[rev-vdW-DF2] solid Ti(C13H21)(C7H7) (C13H21 has SMILES CC(C)(C)c1cc[c-](C(C)(C)C)c1, C7H7 has SMILES C1=CC=C[CH-]C=C1), molecular crystal, space group P21/c, 4 formula units per primitive cell, hypothetical packing copied from the Zr analogue: mean bond length ⟨d(Ti–C)⟩ = 2.268 angstrom, nearest C–H distance between neighboring molecules = 2.52 angstrom, minimum intermolecular H–H distance = 2.10 angstrom, minimum intermolecular C–C distance = 3.43 angstrom